compound, space group, case, method, remark, result, lab value
InAlO3, P63/mmc, In vacancy, DFT-HSE06, -, ε(-2/-3) − E_v 1.76 eV; E_c − ε(-2/-3) 2.30 eV, -
monoclinic La5Pt2O12(11-2), "C2/m, No. 12", "outermost layer O, subsurface PtO4, O and 5 La", DFT-r2SCAN, -, out-of-plane displacement of outer oxygen atoms (positive away from the slab centre) -0.09 Å, -
tetragonal SnGeO4, "I41md, No. 109", Ge_i center, DFT-HSE06, further charges may be stable, ε(+4/+2) − E_v 1.97 eV; E_c − ε(+4/+2) 1.09 eV; ε(+2/+1) − E_v 3.00 eV; E_c − ε(+2/+1) 0.06 eV; ε(+1/0) − E_v 3.04 eV; E_c − ε(+1/0) 0.01 eV, -
tetragonal Rb3MnH5(110), "I4/mcm, No. 140", "outermost layer half a plane of Rb2H2, subsurface Rb, from the bulk band edges", DFT-r2SCAN, -, EA 0.99 eV, -
Mg2Si2As3P, C2, "Si vacancy, in the growth that favours it most", r²SCAN with HSE06 band edges, further charges may be stable, defect formation energy E^f for a mid-gap Fermi level 2.36 eV, -
alpha-alumina, "R-3c, No. 167", Ge_Al-C_Al, PBE0, -, ε(+2/+1) − E_v 4.80 eV; ε(+1/0) − E_v 5.14 eV, -
Ba, Im-3m, "(211) surface, ending in Ba over Ba", DFT-r2SCAN, -, work function Φ 2.31 eV, "Ba (Im-3m): work function = 2.49 eV (polycrystal, averaged literature data)"
beta-potassium carbonate, -, "N_O center, site 8f at 0.17 0.4 0.69, in the growth that favours it most", r²SCAN with HSE06 band edges, -, defect formation energy E^f for a mid-gap Fermi level 1.76 eV, -
V5S2Se2, "I4/m, No. 87", substitutionally disordered alloy, DFT-r2SCAN, "The cell didn't keep the structure that is given, since the atoms of one kind of site moved 0.16 Å together, so its values are those of a distorted form", alloy formation energy relative to the end members 13.4 meV per atom; ΔH_mix/[x(1 − x)] 0.121 eV per shared site; total spin moment per atom 0.00 Bohr magnetons per atom; density ρ 5.09 g/cc; excess volume over the linear Vegard interpolation between end members 4.6 %, -
LaV0.75As0.25O4, "P21/c, No. 14", substitutionally disordered alloy, DFT-HSE06, -, calculated energy band gap 5.23 eV, -
wolframite-type GaTaO4, P2/c, "(010) surface, ending in 2 O over Ga, from the bulk band edges", DFT-HSE06, -, ionization potential 8.48 eV, -
perovskite sodium nickel fluoride(010), -, "outermost layer F, subsurface Ni, from the bulk band edges", r²SCAN+U, -, ionization potential 7.31 eV, -